crystal & system & theory & remark & result \\
\hline
oxygen vacancy (V_O) close to the interface between amorphous Al2O3 and amorphous SiO2 & d = 1.4 Å from interface 2 into a-SiO2, first shell 1 Al / 1 Si & TASK & one site in one model; a metastable level in HSE06; not converged with the cell's size; the same calculation in HSE06 missed its lab check & Fermi level above the amorphous Al2O3 VBM at which charge states +2 and +1 have equal formation energy 3.20 eV; Fermi level above the amorphous Al2O3 VBM at which charge states +1 and 0 have equal formation energy 2.69 eV \\
oxygen vacancy (V_O) close to the interface between amorphous Al2O3 and amorphous InGaZnO4 & d = 1.6 Å from interface 2 into a-InGaZnO4, first shell 2 In / 2 Zn & HSE06 & one site in one model; one charge is only metastable; the glass itself may hold the carrier; includes a wider rearrangement of the stack; not converged with the cell's size; a lower structure may be missing; this method missed its lab check & Fermi level above the amorphous Al2O3 VBM at which charge states +2 and 0 have equal formation energy 2.65 eV; conduction band minimum of amorphous Al2O3 minus the (+2/0) charge transition level 2.79 eV \\
Ga vacancy near the interface of Al2O3 on GaN(0001) & depth 6.1 Å in GaN, interface 1 = Ga-polar (0001) GaN meeting Al2O3, 4 N nearest neighbours & HSE06 & one site in one model; the defect moves or rebonds away from this site; not converged with the cell's size; this method missed its lab check & Fermi level above the amorphous Al2O3 VBM at which charge states +3 and +2 have equal formation energy 1.37 eV; conduction band minimum of amorphous Al2O3 minus the (+3/+2) charge transition level 4.07 eV; (+2/0) charge transition level above the VBM of GaN 1.02 eV; E_C − E_t (+2/0, GaN) 2.19 eV; Fermi level above the amorphous Al2O3 VBM at which charge states +2 and 0 have equal formation energy 1.39 eV; conduction band minimum of amorphous Al2O3 minus the (+2/0) charge transition level 4.04 eV \\
interstitial O near the interface of amorphous Al2O3 on amorphous InGa3Zn2O8 & 2.9 Å into the amorphous Al2O3 from interface 2, bonded to 2 O at charge +2, bonded to 3 Al at charge -2 & HSE06 & one site in one model; a metastable level; the glass itself may hold the carrier; this method missed its lab check & Fermi level above the amorphous Al2O3 VBM at which charge states -1 and -2 have equal formation energy 1.87 eV; conduction band minimum of amorphous Al2O3 minus the (-1/-2) charge transition level 3.57 eV \\
extra O atom at an interstitial site near the amorphous Al2O3/amorphous InGaZn4O7 interface & 7.0 Å into the amorphous InGaZn4O7 from interface 2, bonded to 1 In + 3 Zn at charge +2, bonded to 1 Ga + 2 In + 1 Zn at charge -2 & HSE06 & one site in one model; the glass itself may hold the carrier; the defect moves or rebonds away from this site; this method missed its lab check & Fermi level above the amorphous Al2O3 VBM at which charge states +1 and 0 have equal formation energy 1.22 eV; conduction band minimum of amorphous Al2O3 minus the (+1/0) charge transition level 4.22 eV \\
an As vacancy near the interface of Al2O3 on cation-terminated In0.5Ga0.5As(001) & 1.9 Å into the In0.5Ga0.5As from interface 2, the lower cation-terminated (001) face of In0.5Ga0.5As against Al2O3, at a site bonded to 2 Ga + 2 In & HSE06 & one site in one model; one charge is only metastable; the defect moves or rebonds away from this site; includes a wider rearrangement of the stack; this method missed its lab check & Fermi level above the amorphous Al2O3 VBM at which charge states -2 and -3 have equal formation energy 2.76 eV; conduction band minimum of amorphous Al2O3 minus the (-2/-3) charge transition level 2.68 eV \\
H interstitial near the Al2O3–Si(001) interface & 7.9 Å into the Si from interface 2, the lower (001) face of Si against Al2O3, bonded to 2 Si at charge +1, bonded to 1 Si at charge -1 & HSE06 & one site in one model; a metastable level; this method missed its lab check & Fermi level above the amorphous Al2O3 VBM at which charge states 0 and -1 have equal formation energy 4.12 eV; conduction band minimum of amorphous Al2O3 minus the (0/-1) charge transition level 1.32 eV \\